compound	symmetry	theory	remark	ΔE$_{mix}$ vs. P4mm LuScCu$_{2}$O$_{2}$Se$_{2}$ and P4mm LuScCu$_{2}$O$_{2}$S$_{2}$ [meV/atom]
Cu$_{4}$Sc$_{2}$Lu$_{2}$O$_{4}$SeS$_{3}$	I4mm, tetragonal	GGA-PBEsol	doubtful: the cell and its end members may not have kept one structure	4.507